DFT results

At the optPBE-vdW level, the point defect Mg_V in calcium orthovanadate (C2/m, monoclinic) (sublattice concentration 1/8) shows a net magnetic moment of the simulation cell (spin only) of 2.999 μB and a maximum local spin moment of 0.646 μB.
According to BLYP, the point defect Mg_In in CaInGaF₆ (P312, trigonal) (dopant: Mg, 25%) has a net magnetic moment of the simulation cell (spin only) of 1 μB and a maximum local spin moment of 0.440 μB.
At the HSE06 level, the point defect Li_Mo in 2H-molybdenum diselenide (P6₃/mmc, hexagonal) (sublattice concentration 1/8) (remark: doubtful: the moment doesn't fit the electron count, so bands are partly filled on this k-mesh) shows a net magnetic moment of the simulation cell (spin only) of 2.5 μB and a maximum local spin moment of 0.462 μB.
According to r2SCAN, the point defect Ga_Co in CoPtF₆ (R3̄, rhombohedral) (sublattice concentration 1/4) has a net magnetic moment of the simulation cell (spin only) of 8 μB and a maximum local spin moment of 2.710 μB.
At the N12-SX level, vanadium at the Sb position in Sb₂Se₂Te (R3̄m, rhombohedral) (sublattice concentration 1/14) shows a net magnetic moment of the simulation cell (spin only) of 2 μB and a maximum local spin moment of 1.962 μB.
At the SOGGA level, the point defect Te_As in K₄Na₂AsBi (P6̄m2, hexagonal) (sublattice concentration 1/4) (remark: doubtful) shows a net magnetic moment of the simulation cell (spin only) of 0.236 μB and a maximum local spin moment of 0.007 μB.
At the r2SCAN level, vanadium at the Bi position in eulytine (bismuth orthosilicate) (sublattice concentration 1/8) shows a net magnetic moment of the simulation cell (spin only) of 2 μB and a maximum local spin moment of 1.615 μB.
According to PBEsol, the point defect Mg_In in InGaAl₂N₄ (P4̄2c, tetragonal) (sublattice concentration 1/4) (remark: doubtful: the moment doesn't fit the electron count, so bands are partly filled on this k-mesh) has a net magnetic moment of the simulation cell (spin only) of 0.731 μB and a maximum local spin moment of 0.119 μB.